Computed values

| Crystal | Space group | Case | Method | Theoretical smallest direct gap [eV] | experiment |
|---|---|---|---|---|---|
| Al2STe2 | Imm2 | - | M11 | 8.018 | - |
| BiInRb₂I₆ | R3, No. 146 | at 4 gigapascals | DFT-LDA | 1.269 | - |
| tetragonal lanthanum vanadate | I4₁/amd, No. 141 | at 4.5 gigapascals | HSE | 4.719 | - |
| AuRb₅O₂Te | P4/mmm, No. 123 | at the lattice parameters of Rb₅AgO₂Te | WC | 1.401 | - |
| baddeleyite-type TiO2 | P21/c | - | HSE | 4.043 | TiO2 (anatase, I41/amd): smallest direct gap = 3.5 eV |
| BeMg₂N₂ | I4/mmm, No. 139 | - | HSE | 2.734 | - |
| strontium gallate | P2₁/m, No. 11 | at the lattice parameters of SrIn₂O₄ | TASK | 4.016 | - |
| YInSc2B2N6 | Cm | - | RS-DDH | 1.723 | - |
| tetragonal zirconia | - | - | PBEsol0 | 6.489 | ZrO2 (tetragonal, P42/nmc): smallest direct gap = 5.87 eV (film, nanostructure, 5 nm layers in Al2O3 nanolaminate, Al2O3 absorption subtracted, optical transmission and reflection) |
| PbCs₂Br₆ | Fm-3m, No. 225 | at the lattice parameters of Cs₂TiBr₆ | r²SCAN | 0.444 | - |
| Al₃B₂P₃As₂ | R3m, No. 160 | +0.75% biaxial strain parallel to (0001) | OFR2 | 0.596 | - |
| GeSi5 | Imm2 | -0.75% uniaxial strain along [010] | DFT-LDA | 0.915 | - |
| sodium aluminate | P6₃/mmc, No. 194 | - | DFT-LDA | 1.710 | - |
| AlIn₂P₂As | I-4m2, No. 119 | (001)-plane biaxial strain: +1.6%, cell clamped out of plane | HSE | 1.544 | - |
| Ca₃SbIBr₂ | P4/mmm, No. 123 | - | B1WC | 2.204 | - |
| iodine monobromide | P2₁/c, No. 14 | at 3 gigapascals | HSE06+D3(BJ) | 2.548 | - |